DFT results

When B bound to the Ti vacancy in TiSi2 (titanium disilicide) (Fddd, no. 70) is calculated with r2SCAN+rVV10 on rescaled r2SCAN geometries (remark: not checked against measurements), the common logarithm of the vacancy content per matrix atom that puts half of the B in B–vacancy complexes at 100 °C is -5.2, the common logarithm of the vacancy content per matrix atom that puts half of the B in B–vacancy complexes at 400 °C is -3.2 and the common logarithm of the vacancy content per matrix atom that puts half of the B in B–vacancy complexes at 800 °C is -2.3.